Compound & Case & Functional & Remark & Result \\
\hline
the aqueous cleavage of the Si-N bond of Si(OH)3-N(SiH3)2 (a cluster model of silicon nitride) by H3PO4 with H3O⁺ & 3 further explicit waters, etchant at 1 mol/L, its parts already together, associative path & PBE0-D3(BJ)/SMD//B3LYP-D4 & this method missed its lab check; ωB97M-V's Si-N barriers are far below those from measured etch rates & Gibbs free energy barrier at 25 °C (largest rise from the reactants or any preceding minimum) 54.4 kJ/mol; base-10 logarithm of the per-bond Eyring rate in s⁻¹ at 25 °C and a pre-associated etchant concentration of 1 mol L⁻¹ 3.3 \\
the aqueous cleavage of the Si-O bond of Si(CH3)(OH)2-OSiH3 (a cluster model of a low-k organosilicate) by H2F3⁻ & 3 further explicit waters, etchant at 1 mol/L, associative path & r2SCAN-D4/SMD//B3LYP-D4 & this method missed its lab check & Gibbs free energy barrier at 25 °C (largest rise from the reactants or any preceding minimum) 51.6 kJ/mol; log10 of the Eyring rate constant per bond (s⁻¹) at 25 °C and 1 M etchant 3.8 \\
the aqueous cleavage of the Si-N bond of Si(NH2)2(OH)-NHSiH3 (a cluster model of silicon nitride) by two HF & 3 further explicit waters, etchant at 1 mol/L, its parts already together, an alternative to the lowest path found, associative path & ωB97M-V/SMD//B3LYP-D4 & this method missed its lab check; ωB97M-V's Si-N barriers are far below those from measured etch rates & Gibbs free energy barrier at 25 °C (largest rise from the reactants or any preceding minimum) 55.4 kJ/mol \\
wet-etch step in which aqueous OH⁻ cleaves the SiC or SiCO model cluster Si(OH)3-CH2SiH3 at the Si-C bond & no further explicit waters, etchant at 1 mol/L, associative path & LC-ωPBE-D3(BJ)/SMD//B3LYP-D4 & this method missed its lab check; with so few waters the separated reactants lie too high, so the etchant seems too reactive & Gibbs free energy barrier at 25 °C (largest rise from the reactants or any preceding minimum) 95.2 kJ/mol; log10 of the Eyring rate constant per bond (s⁻¹) at 25 °C and 1 M etchant -3.9 \\
Si(OSiH3)(OH)2-OSiH3 + NH4⁺/F⁻ (aqueous Si–O cleavage, SiO2 cluster model) & 3 further explicit waters, etchant at 1 mol/L, its parts already together, an alternative to the lowest path found, associative path & r2SCAN-D4/SMD//B3LYP-D4 & this method missed its lab check & Gibbs free energy barrier at 25 °C (largest rise from the reactants or any preceding minimum) 64.1 kJ/mol \\
aqueous cleavage of the Si-O bond of SiF3-OSi(CH3)3 (a cluster model of a silylated oxide or low-k film) by HF & 3 further explicit waters, etchant at 1 mol/L, associative path & ωB97M-V/C-PCM//B3LYP-D4 & this method missed its lab check & Gibbs free energy barrier at 25 °C (largest rise from the reactants or any preceding minimum) 62.0 kJ/mol; log10 of the Eyring rate constant per bond (s⁻¹) at 25 °C and 1 M etchant 1.9 \\
attack of OH⁻ in water that splits the Si–O bond of the anionic borosilicate glass model cluster [SiF3–OB(OH)3]⁻ & 3 further explicit waters, etchant at 1 mol/L, a second alternative to the lowest path found, associative path & r2SCAN-D4/SMD//B3LYP-D4 & this method missed its lab check; continuum solvation is poor at so high a charge & Gibbs free energy barrier at 25 °C (largest rise from the reactants or any preceding minimum) 60.6 kJ/mol \\
the aqueous cleavage of the Ga-O bond of Ga(OH)F(H2O)-OGa(OH)2(H2O) (a cluster model of Ga2O3) by H3PO4 & 3 further explicit waters, etchant at 1 mol/L, a path on which the metal first binds the new group & PBE0-D3(BJ)/SMD//B3LYP-D4 & this method missed its lab check; the metal has fewer neighbors than in many solids, so may react far more easily than its film; the metal may hold too few waters; ωB97M-V's barriers on metals are below measured ones; forms with a further bridge, which can be much lower, were left out & Gibbs free energy barrier at 25 °C (largest rise from the reactants or any preceding minimum) 43.5 kJ/mol; log10 of the Eyring rate constant per bond (s⁻¹) at 25 °C and 1 M etchant 5.2 \\